{"compound": "Cl on O's site in amorphous InGaZnO4 of low density (5.53 g/cm³)", "system": "at an O site originally bonded to Ga at 1.86 Å, Zn at 1.96 Å, In at 2.11 Å", "method": "DFT-r2SCAN", "remark": "a learned potential made the glass; not checked against measurements; one site in one model; in a larger cell the conduction band may take its electrons", "charge-state transition level (+1/−1) under the CBM [eV]": -0.42}